- Ga2Al3 (R-3m), (10-17) facet: r²SCAN work function φ 4.21 eV
- Li2Sr3Ge3 (Cmcm), (131) facet: r²SCAN+rVV10 work function φ 3.10 eV
- TiTa4N6 (P6322), (11-20) surface: r²SCAN work function φ 3.86 eV
- CaAg2Si2 (I4/mmm), (110) facet: r²SCAN work function φ 3.94 eV
- Hf2Ni2Sn (P42/mnm), (101) facet, spin-restricted: r²SCAN work function φ 4.16 eV
- cubic perovskite BaNbO3 (Pm-3m), (211) surface: r²SCAN work function φ 2.55 eV
- Cr2AlB2 MAB phase, (010) facet: r²SCAN work function φ 4.04 eV
- YCo2Si2 (I4/mmm), (105) facet, spin-restricted: PBEsol work function φ 3.93 eV
- Nd3WCr2B12 (Cmmm), (010) surface: r²SCAN work function φ 2.71 eV
- HgCd2 (P63/mmc), (11-22) facet: r²SCAN+rVV10 work function φ 4.19 eV
- Cs2Au3 (Immm), (001) facet: r²SCAN+rVV10 work function φ 1.60 eV
- SrIn2As2 (P63/mmc), (10-10) surface: r²SCAN work function φ 3.35 eV
- marcasite RuP2, (101) facet: r²SCAN work function φ 4.97 eV
- Ti3Mo (Immm), (112) facet: r²SCAN work function φ 4.34 eV
- K2Cu3Se3 (C2/m), (203) facet: r²SCAN+rVV10 work function φ 3.94 eV
- Mg6Pd3Sn (Cmmm), (010) facet: r²SCAN work function φ 3.26 eV
- AlB2-type YB2 (P6/mmm), (21-31) facet: r²SCAN work function φ 2.92 eV
- MgGa2As2 (R-3m), (10-14) surface: r²SCAN work function φ 4.02 eV
- PaB12 (P63/mmc), (11-24) surface: r²SCAN work function φ 4.74 eV
- Cu4AlSi (P21/m), (10-3) facet: r²SCAN work function φ 4.59 eV
- Heusler Co2MnSi (Fm-3m), (331) surface: r²SCAN work function φ 4.34 eV
- TiNb2 (P21/m), (100) facet: r²SCAN+rVV10 work function φ 3.65 eV
- YTh2Sn2S3 (I4/mmm), (110) surface: r²SCAN+rVV10 work function φ 3.24 eV
- Ta5W2Mo2B2 (Cmmm), (131) surface: r²SCAN work function φ 4.36 eV
- Hf2RhIrBi2 (P-4m2), (112) facet: r²SCAN+rVV10 work function φ 4.07 eV
- WMoC2 (P-6m2), (11-20) surface: r²SCAN work function φ 4.48 eV
- KMg2SbP (P4/nmm), (101) facet: r²SCAN+rVV10 work function φ 2.53 eV
- Ti2B2C (P63/mmc), (10-10) facet: PBEsol work function φ 4.27 eV
- Ba2SnSbO6 (P4/mmm), (001) facet: r²SCAN+rVV10 work function φ 4.88 eV
- TaFe2Ru9Ga6 (P-31m), (10-10) facet: r²SCAN work function φ 4.72 eV
- MnFe3Ga (P21/m), (112) surface: r²SCAN work function φ 4.49 eV
- B2 FeCo (Pm-3m), (110) facet: r²SCAN work function φ 4.92 eV